{"compound": "Zn₂Al₂S₅", "space_group": "P2₁", "method": "r2SCAN meta-GGA", "formation enthalpy [eV/atom]": -1.14}
{"compound": "Zr3Te2", "space_group": "I4/mmm", "method": "vdW-DF-cx", "formation enthalpy [eV/atom]": -0.76}
{"compound": "Ca5CuPb3", "space_group": "P63/mcm", "method": "r2SCAN meta-GGA", "formation enthalpy [eV/atom]": -0.54}
{"compound": "Ca₃Bi₄", "space_group": "Cmcm", "method": "r2SCAN+rVV10", "formation enthalpy [eV/atom]": -0.76}
{"compound": "Hg₄Te₃S", "space_group": "P4̄m2", "method": "HSE06 hybrid DFT", "formation enthalpy [eV/atom]": -0.25}
{"compound": "macedonite (PbTiO₃)", "method": "DFT (PBEsol)", "formation enthalpy [eV/atom]": -2.38, "lab value": "formation enthalpy = -1145.2 kJ/mol, or -2.3738 eV/atom (tetragonal, 298 K)"}
{"compound": "Ga4SnO8", "space_group": "C2/m", "method": "r2SCANh", "formation enthalpy [eV/atom]": -2.05}
{"compound": "Sr₂Cu₂ZrS₅", "space_group": "C2/m", "method": "r2SCAN meta-GGA", "formation enthalpy [eV/atom]": -1.65}